## corundum (Al2O3), complex of hafnium replacing aluminum and calcium replacing aluminum, charge -1, spin 1/2, about C3 symmetry, nucleus: Al with 6 O at 1.81 to 2.01 Å, 2.9 Å from the atom with the most spin, mean of 3 alike
r2SCAN on HSE06 geometries results
remark: the isotropic part lacks core polarization
isotropic hyperfine parameter a for ²⁷Al: 10.8 MHz
axial part b of the aluminum-27 hyperfine interaction (A∥ = A_iso + 2b): 0.45 MHz